| formula | space group | system | method | average phonon linewidth-to-frequency ratio at 300 K from the r2SCAN Boltzmann transport equation with the mass of one element modified [%] | share of κ_lat due to interband phonon tunnelling at 300 K (r2SCAN, Boltzmann equation, mass substitution on one element) [%] | relative weight of four-phonon processes in the scattering of heat-conducting phonons at 300 K after changing the mass of one atomic species (r2SCAN Boltzmann transport) [%] | phonon MFP at 50% κL accumulation at 300 K from the r2SCAN BTE with the atomic mass of one element modified [nm] |
|---|---|---|---|---|---|---|---|
| Y2SiTe | R-3m, rhombohedral | temperature: 300, mass of: Si, mass: 73.0 | Boltzmann equation in r2SCAN, with Si's mass set to 73 | 0.47 | 0.60 | 12.2 | 34.0 |